Crystal; System; Method; Remark; Result
amorphous Al2O3 surface at a coverage of 7.2 F atoms per nm²; "surface Al atom (bonded to F and 3 O; 1.6 Å below the adsorbate-free surface's top heavy atom) beside intact adsorbed HCl, coverage 0.90 × 10¹⁴ cm⁻²"; HSE06 ΔSCF on r2SCAN+rVV10 geometries; "its lab check passed, but had no case like this; one small patch, and a learned potential made the glass; the surface is metastable, as it has a lower form; its calibration, in a metal, may not carry over; a bond of the surface opens"; core-level Al 2p3/2 binding energy (from the vacuum level of the adsorbate-free surface, calibrated to one measured line) 81.05 eV
AlN(0001) with 3/4 ML of F (1 ML = one per top-layer Al atom); "Al atom (in AlCl2; bonded to 2 Cl, and to 2 F of the surface) of reacted AlCl3 (split into AlCl2 (on Al and F) and Cl (on Al)), coverage 1.00 × 10¹⁴ cm⁻²"; r2SCAN ΔSCF on r2SCAN+rVV10 geometries; "its lab check passed, but had no case like this; the slab has an unscreened polarization field; the slab's own field lowers the top's lines by roughly 0.55 eV against the substrate's; its calibration, in a metal, may not carry over; other products may be lower"; core-level Al 2p3/2 binding energy (from the vacuum level of the adsorbate-free surface, calibrated to one measured line) 82.58 eV
clean RuAl(110) surface; "surface Al atom (bonded to 6 Ru and 3 Al, and to O of the adsorbate; level with the adsorbate-free surface's top heavy atom) beside adsorbed atomic O, coverage 1.00 × 10¹⁴ cm⁻²"; r2SCAN ΔSCF on r2SCAN+rVV10 geometries; "its lab check passed, but had no case like this; its calibration, in a metal, may not carry over"; core-level Al 2p3/2 binding energy (from the Fermi level, calibrated to one measured line) 72.00 eV
bare NiAl(110); "surface Al atom (bonded to 6 Ni and 4 Al, and to Cl of the adsorbate; level with the adsorbate-free surface's top heavy atom) beside reacted Si2Cl6 (split into Cl5Si2 (on Ni) and Cl (on Al and Ni)), coverage 1.08 per nm²"; PBEsol ΔSCF on r2SCAN+rVV10 geometries; "its lab check passed, but had no case like this; its calibration, in a metal, may not carry over; other products may be lower"; core-level Al 2p3/2 binding energy (from the Fermi level, calibrated to one measured line) 72.96 eV